Within DFT (r2SCAN), La3AuO6 (space group P2/m) is found to have an energy separation between the two highest valence bands of 0.14 eV.